{"formula": "B2N2Se", "sg": "P21", "xc": "HSE", "theoretical VBM–CBM gap [eV]": 2.27}
{"formula": "palladium telluride PdTe4", "sg": "R-3m", "xc": "r2SCAN+rVV10", "theoretical VBM–CBM gap [eV]": 0.00}
{"formula": "lithium bismuthate (LiBiO3)", "sg": "Pccn", "xc": "r2SCAN+rVV10", "theoretical VBM–CBM gap [eV]": 0.78, "experiment": "optical gap 1.8 eV (diffuse reflectance)"}
{"formula": "GeMo2N4", "sg": "I-4m2", "xc": "r²SCAN", "theoretical VBM–CBM gap [eV]": 0.00}
{"formula": "Cu2Be2O5", "sg": "P1", "xc": "r²SCAN", "theoretical VBM–CBM gap [eV]": 0.00}
{"formula": "platinum vanadium oxide PtVO2", "sg": "Cmc21", "xc": "r2SCAN+U", "theoretical VBM–CBM gap [eV]": 0.00}
{"formula": "FeInTh2AsO5", "sg": "P21/m", "xc": "r²SCAN", "theoretical VBM–CBM gap [eV]": 0.00}
{"formula": "nickel titanium telluride NiTiTe2", "sg": "Pmna", "xc": "r2SCAN+rVV10", "theoretical VBM–CBM gap [eV]": 0.00}
{"formula": "cesium barium telluride Cs2Ba2Te3", "sg": "I4/mmm", "xc": "r²SCAN", "theoretical VBM–CBM gap [eV]": 1.62}
{"formula": "copper platinum zirconium oxide Cu2PtZrO5", "sg": "Pnma", "xc": "r²SCAN", "theoretical VBM–CBM gap [eV]": 1.15}
{"formula": "lanthanum scandium oxide La3ScO6", "sg": "R-3", "xc": "HSE", "theoretical VBM–CBM gap [eV]": 5.64}
{"formula": "AuIn3As2Te2", "sg": "P-42m", "xc": "G0W0 with spin-orbit coupling", "theoretical VBM–CBM gap [eV]": 1.15}